Simulation summary

When SnPb2Ge3 (I-4m2) (+4.5% [100] uniaxial strain) is calculated with TPSS, the density of electronic states g(E) within roughly 0.2 eV on either side of the Fermi level is 0.156 states/eV per atom, the strain energy Es is 10.44 meV per atom and the uniaxial normal stress (compression negative) is 2.295 GPa.
We ran r2SCAN+rVV10 on WMoN2 (Pmma) and found that its density of electronic states g(E) within roughly 0.2 eV on either side of the Fermi level is 0.414 states/eV per atom.
When Ta3W4Ag (Pm) (-0.5% [010] uniaxial strain) is calculated with DFT (r2SCAN), the density of electronic states g(E) within roughly 0.2 eV on either side of the Fermi level is 0.692 states/eV per atom.
We ran DFT-PBEsol on ZnIn5 (R32) (under biaxial strain of -0.5% in the (0001) plane) and found that its density of electronic states g(E) within roughly 0.2 eV on either side of the Fermi level is 0.443 states/eV per atom and its average in-plane normal stress (+ tensile, − compressive) is -0.389 GPa.
When zirconium dialuminide (Fddd) is calculated with DFT (LDA), the density of electronic states g(E) within roughly 0.2 eV on either side of the Fermi level is 0.847 states/eV per atom.
We ran WC on cubic scandium mononitride (+1.5% [001] uniaxial strain) and found that its density of electronic states g(E) within roughly 0.2 eV on either side of the Fermi level is 0.026 states/eV per atom, its strain energy Es is 2.789 meV per atom and its uniaxial normal stress (compression negative) is 5.257 GPa.
We ran DFT-PBE on Hf2TaS5Se (Cm) (+1.5% biaxial strain in the (001) plane) and found that its density of electronic states g(E) within roughly 0.2 eV on either side of the Fermi level is 0.298 states/eV per atom.
When B2 LuIr (Pm-3m) is calculated with DFT-PBEsol (remark: doubtful), the density of electronic states g(E) within roughly 0.2 eV on either side of the Fermi level is 0.202 states/eV per atom and the avg. Fermi velocity vF is 2.369 10⁵ m/s.